DFT results

## Ga₅AlAs₆ (P3m1, trigonal), neutral As vacancy (site 2 of 6), 36 atoms per supercell, pure elements as reference
MACE-MPA-0 (machine-learned potential) results
formation energy: 2.87 eV

## cubic perovskite CsHgCl₃, neutral interstitial Cs, 40 atoms per supercell, pure elements as reference
AM05 results
remark: doubtful
formation energy: -1.72 eV

## MoReS₂Te₂ (Imm2, orthorhombic), neutral interstitial Re, 24 atoms per supercell, pure elements as reference
PBE results
remark: doubtful: it includes the strain energy of another functional's geometry
formation energy: 3.46 eV

## ordered Sn₀.₅Si₀.₅O₂ (Cmmm, orthorhombic), neutral Si vacancy, in-plane biaxial strain of +0.8%, (001)-oriented ({001} in the tetragonal setting), supercell size 24 atoms, elemental reference states
MACE-MPA-0+D3(BJ) (machine-learned potential) results
formation energy: 13.44 eV